Simulation summary

Within HSE06-D3(BJ)//r²SCAN+rVV10, the etch step (*Ge)2GeCl2 → the surface without it + GeCl2(g) (GeCl2 leaving; once the site has reacted with 1 HCl) on H-terminated Ge(100)-(2×1) (one H per dimer atom) (computational cell spanning 1.28 nm² in the surface plane) (remark: its k-points omit Γ, so the gap may be too wide) is found to have a calculated HOMO–LUMO gap of the thin slab before the step, including surface states of 1.85 eV, an E_HOMO (slab, before reaction, vs. vacuum) of -5.44 eV, a lowest unoccupied orbital energy of the initial slab on the absolute vacuum scale of -3.59 eV, a calculated gap between the highest occupied and lowest unoccupied levels of the thin slab, surface states included, after the step and loss of any gaseous product of 0.72 eV, a highest occupied energy level of the slab relative to vacuum after the reaction step and removal of any gaseous product of -5.23 eV and a position of the slab's lowest empty electronic level after the step and loss of any gaseous product (vacuum level set to zero) of -4.51 eV. Within HSE06-D3(BJ)//r²SCAN+rVV10, the etch step (*O)2SiF2 + CF3(g) → (*O)SiF2• + *OCF3 (CF3• breaking the Si-O back bond, from the O side; once the site has reacted with 1 HF) on F/α-cristobalite SiO₂(101) at a coverage of 4.9 nm⁻² (computational cell spanning 1.63 nm² in the surface plane) is found to have a calculated HOMO–LUMO gap of the thin slab before the step, including surface states of 8.18 eV, an E_HOMO (slab, before reaction, vs. vacuum) of -10.20 eV and a lowest unoccupied orbital energy of the initial slab on the absolute vacuum scale of -2.02 eV. The etch step (*N)(*O)2Si(NH2) + HCl(g) → (*N)(*O)SiCl(NH2) + *OH (HCl breaking the Si-O back bond) on a-Si₂N₂O (1.7 NH₂ nm⁻², 3.4 OH nm⁻², 3.4 NH nm⁻²) (1.18 nm² slab cell, reaction at the Si with starting bonds of 1.63 and 1.64 Å to O and 1.71 and 1.72 Å to N, of which the 1.63 Å one is cleaved) was studied in HSE06-D3(BJ)//r²SCAN+rVV10 (remark: one patch of a glass that a learned potential made; one site of one small amorphous model; the surface is metastable, as it has a lower form), where its calculated HOMO–LUMO gap of the thin slab before the step, including surface states equals 5.19 eV, its E_HOMO (slab, before reaction, vs. vacuum) equals -6.25 eV and its lowest unoccupied orbital energy of the initial slab on the absolute vacuum scale equals -1.06 eV. The etch step ClF(g) → Cl (on the site's own Si) + F (on a further Si and a further Si), with the surface's Si-Si parted (the first reaction of ClF near the Si-Si dimer bond of (*Si)2(*SiF)SiF) on F-terminated Si(100)-(2×1) (one F per dimer atom) (computational cell spanning 1.18 nm² in the surface plane) was studied in HSE06-D3(BJ)//r²SCAN+rVV10 (remark: its k-points omit Γ, so the gap may be too wide), where its calculated HOMO–LUMO gap of the thin slab before the step, including surface states equals 1.88 eV, its E_HOMO (slab, before reaction, vs. vacuum) equals -7.12 eV, its lowest unoccupied orbital energy of the initial slab on the absolute vacuum scale equals -5.24 eV, its calculated energy gap Eg of the thin slab with its surface states at the transition state equals 0.84 eV and its calculated E_gap (thin slab, incl. surface states, products adsorbed) equals 1.66 eV. Within HSE06-D3(BJ)//r²SCAN+rVV10, the reaction AsH2C(CH3)3(g) + Cl* → AsHC(CH3)3* + HCl(g) (exchange with a surface group; the molecule's H atom bonds to the surface group's Cl atom, and the rest of the molecule stays on the surface) at a surface Ga atom on otherwise clean 2×4-reconstructed GaP(001) with mixed (heteronuclear) dimers (adsorbate on an adjacent P: H, cell area: 2.36 nm²) (remark: its k-points omit Γ, so the gap may be too wide) is found to have a calculated HOMO–LUMO gap of the thin slab before reaction (including surface states) of 1.93 eV, a pre-reaction HOMO level of the slab relative to E_vac of -5.40 eV, a position of the initial slab's lowest empty electronic state relative to E_vac of -3.47 eV, a calculated band gap Eg of the thin slab with surface states at the transition-state geometry of 1.83 eV, a calculated electronic gap of the thin slab model with its surface states following the reaction and release of any volatile product of 1.82 eV and a highest occupied level of the slab relative to the vacuum level after the reaction and removal of any gaseous product of -4.96 eV. Within r²SCAN+rVV10, the reaction Ti(OiPr)4 → Ti(OiPr)3* + OiPr* (dissociative adsorption) on bare α-Al2O3(0001) (1.37 nm² cell) is found to have a calculated HOMO–LUMO gap of the thin slab before reaction (including surface states) of 5.36 eV and a calculated energy gap of the thin slab including surface states with the products bound to the surface of 2.29 eV. Within HSE06-D3(BJ)//r²SCAN+rVV10, the reaction N-H* + Ti(NMe2)4 → N-Ti(NMe2)3* + HNMe2 (first ligand exchange) on GaN(10-10), with one NH2 on each top Ga and one H on each top N (0.99 nm² cell) is found to have a calculated HOMO–LUMO gap of the thin slab before reaction (including surface states) of 3.57 eV, a pre-reaction HOMO level of the slab relative to E_vac of -5.75 eV, a position of the initial slab's lowest empty electronic state relative to E_vac of -2.18 eV, a calculated band gap Eg of the thin slab with surface states at the transition-state geometry of 3.16 eV, a calculated electronic gap of the thin slab model with its surface states following the reaction and release of any volatile product of 3.15 eV and a highest occupied level of the slab relative to the vacuum level after the reaction and removal of any gaseous product of -5.12 eV. Within HSE06-D3(BJ)//r²SCAN+rVV10, the etch step F2(g) → F (on a further H) + F (on the site's neighbour Si), with the surface's C-Si and C-H parted, which frees HF (the first reaction of F2 near the C-Si back bond of (*Si)3CH) on SiC (4H polytype, (000-1) surface, each top C singly H-terminated) (computational cell spanning 0.98 nm² in the surface plane) (remark: on the hexagonally stacked one of this polytype's two terraces) is found to have a calculated HOMO–LUMO gap of the thin slab before the step, including surface states of 3.52 eV, an E_HOMO (slab, before reaction, vs. vacuum) of -4.48 eV and a lowest unoccupied orbital energy of the initial slab on the absolute vacuum scale of -0.96 eV.